Simulation summary

crystal	space group	case	theory	remark	defect formation energy [eV]
Cu7Ge	No. 225	neutral Ge on the Cu site (next to 12 Cu), 32-atom cell, Ge-rich	HSE	doubtful: it includes the strain energy of another functional's geometry	0.28